Task: estimate the SevenNet-0 (machine-learned potential) result for intermetallic Pd$_{2}$CuSn (Fm-3m, no. 225).
Answer: lowest optical phonon at the zone centre (negative if imaginary) 77.02 cm⁻¹

Q: What does DFT-PBEsol give for Mg2Y3In (P-3m1)?
A: The lowest optical phonon at the zone centre (negative if imaginary) is 74.77 cm⁻¹.

Q: What does PET-OMat-S (machine-learned potential) give for palladium nickel antimonide (Pd$_{9}$NiSb$_{2}$) (P4/mmm, no. 123)?
A: The lowest optical phonon at the zone centre (negative if imaginary) is 59.35 cm⁻¹.

Q: What does PET-OMat-S (machine-learned potential) give for Ga$_{5}$Al$_{2}$As$_{3}$Sb$_{4}$ (R3m, no. 160)?
A: The lowest optical phonon at the zone centre (negative if imaginary) is 28.12 cm⁻¹.

Task: estimate the SevenNet-0 (machine-learned potential) result for Pb$_{2}$SiS$_{4}$ (lead thiosilicate) (Ama2, no. 40).
Answer: lowest optical phonon at the zone centre (negative if imaginary) 17.58 cm⁻¹

Q: What does SevenNet-0 (machine-learned potential) give for intermetallic Re$_{3}$Pt$_{12}$Cu (P4/mmm, no. 123)?
A: The lowest optical phonon at the zone centre (negative if imaginary) is 31.15 cm⁻¹.

Q: What does PET-OMAD-S (machine-learned potential) give for rubidium silver mercury selenide (RbAgHgSe$_{2}$) (I-4m2, no. 119)?
A: The lowest optical phonon at the zone centre (negative if imaginary) is 36.48 cm⁻¹.

Task: estimate the SevenNet-l3i5 (machine-learned potential) result for strontium calcium telluride (Sr$_{4}$CaTe$_{5}$) (R-3m, no. 166).
Answer: lowest optical phonon at the zone centre (negative if imaginary) 34.46 cm⁻¹

Task: estimate the MACE-MPA-0 (machine-learned potential) result for GaAl$_{4}$N$_{2}$As$_{3}$ (I-4m2, no. 119) (remark: doubtful: it relaxed to a cell whose proportions differ from the given one's by over 8%).
Answer: lowest optical phonon at the zone centre (negative if imaginary) 65.95 cm⁻¹

Task: estimate the Stillinger-Weber (force field) result for Hg$_{4}$CdSe$_{4}$Te (Imm2, no. 44).
Answer: lowest optical phonon at the zone centre (negative if imaginary) 35.08 cm⁻¹

Task: estimate the rVV10 result for C$_{12}$H$_{10}$N$_{2}$Te$_{2}$ (P1, no. 1) (external pressure of 1.5 GPa).
Answer: lowest optical phonon at the zone centre (negative if imaginary) 46.66 cm⁻¹

Task: estimate the SevenNet-l3i5 (machine-learned potential) result for intermetallic Mg$_{2}$CuAl (P6$_{3}$/mmc, no. 194).
Answer: lowest optical phonon at the zone centre (negative if imaginary) 85.55 cm⁻¹

Task: estimate the MACE-MPA-0+D3(BJ) (machine-learned potential) result for CClF$_{3}$ (R-13) (Cmc2$_{1}$, no. 36) (external pressure of 4 GPa).
Answer: lowest optical phonon at the zone centre (negative if imaginary) 73.24 cm⁻¹

Task: estimate the MACE-MPA-0 (machine-learned potential) result for barium iridium platinum sulfide (BaIrPtS$_{6}$) (P312, no. 149).
Answer: lowest optical phonon at the zone centre (negative if imaginary) -28.65 cm⁻¹

Task: estimate the PET-MAD-S 1.6 (machine-learned potential) result for ZrSi$_{5}$C$_{6}$ (P-4m2, no. 115).
Answer: lowest optical phonon at the zone centre (negative if imaginary) 118.5 cm⁻¹

Task: estimate the EAM (force field) result for CoCu2Pt2Pd4 (Imm2).
Answer: lowest optical phonon at the zone centre (negative if imaginary) 86.13 cm⁻¹

Q: What does PET-MAD-S 1.6 (machine-learned potential) give for WPS$_{5}$ (C2/c, no. 15)?
A: The lowest optical phonon at the zone centre (negative if imaginary) is 57.18 cm⁻¹.

Task: estimate the DFT-PBEsol result for PtCuPO$_{2}$ (Cmc2$_{1}$, no. 36).
Answer: lowest optical phonon at the zone centre (negative if imaginary) 62.14 cm⁻¹

Task: estimate the PET-OMat-S (machine-learned potential) result for intermetallic Mn$_{2}$AgAl$_{3}$ (P4/mmm, no. 123).
Answer: lowest optical phonon at the zone centre (negative if imaginary) 66.13 cm⁻¹

Task: estimate the MACE-MPA-0 (machine-learned potential) result for intermetallic Co$_{3}$Zn$_{2}$ (P4/mmm, no. 123).
Answer: lowest optical phonon at the zone centre (negative if imaginary) 61.82 cm⁻¹

Q: What does EAM (force field) give for intermetallic Fe$_{3}$Au$_{8}$ (C2/m, no. 12)?
A: The lowest optical phonon at the zone centre (negative if imaginary) is 44.91 cm⁻¹.

Q: What does SevenNet-0 (machine-learned potential) give for barium copper manganese sulfide (BaCuMnS$_{3}$) (P2$_{1}$/m, no. 11)?
A: The lowest optical phonon at the zone centre (negative if imaginary) is 41.90 cm⁻¹.

Task: estimate the DFT-PBEsol result for ZnAg$_{2}$SiTe$_{3}$S (P1, no. 1).
Answer: lowest optical phonon at the zone centre (negative if imaginary) 24.08 cm⁻¹

Task: estimate the r2SCAN+rVV10 result for C15Bi2O15W3 (P-1) (at 2 GPa).
Answer: lowest optical phonon at the zone centre (negative if imaginary) 18.59 cm⁻¹

Task: estimate the MACE-MPA-0+D3(BJ) (machine-learned potential) result for C$_{3}$H$_{5}$AuClN (P2$_{1}$/m, no. 11) (external pressure of 2 GPa).
Answer: lowest optical phonon at the zone centre (negative if imaginary) 30.42 cm⁻¹

Q: What does PET-OMat-S (machine-learned potential) give for intermetallic Pt$_{2}$NiRu$_{3}$ (R3m, no. 160)?
A: The lowest optical phonon at the zone centre (negative if imaginary) is 74.63 cm⁻¹.

Task: estimate the MACE-MPA-0 (machine-learned potential) result for intermetallic RuCo$_{3}$CuAl$_{3}$ (P4mm, no. 99).
Answer: lowest optical phonon at the zone centre (negative if imaginary) 98.74 cm⁻¹

Task: estimate the PET-OMat-S (machine-learned potential) result for intermetallic BaPdNiAl$_{5}$ (Imm2, no. 44).
Answer: lowest optical phonon at the zone centre (negative if imaginary) 67.45 cm⁻¹

Q: What does PET-OMat-S (machine-learned potential) give for intermetallic Cr$_{3}$Al$_{4}$Ga$_{4}$ (Cm, no. 8)?
A: The lowest optical phonon at the zone centre (negative if imaginary) is 96.80 cm⁻¹.

Q: What does SevenNet-l3i5 (machine-learned potential) give for intermetallic Ti$_{5}$Mo$_{2}$ (I4/mmm, no. 139) (remark: doubtful: it relaxed to a cell whose proportions differ from the given one's by over 8%)?
A: The lowest optical phonon at the zone centre (negative if imaginary) is 56.73 cm⁻¹.

Q: What does PET-OMat-S (machine-learned potential) give for intermetallic LaZr$_{2}$Ir$_{2}$ (I4/mmm, no. 139)?
A: The lowest optical phonon at the zone centre (negative if imaginary) is 66.12 cm⁻¹.

Task: estimate the DFT-r2SCAN result for molybdenum tin selenide (Mo$_{15}$Sn$_{2}$Se$_{19}$) (R-3c, no. 167) (ε$_{biax}$ = -2% in the (0001) plane).
Answer: lowest optical phonon at the zone centre (negative if imaginary) -28.61 cm⁻¹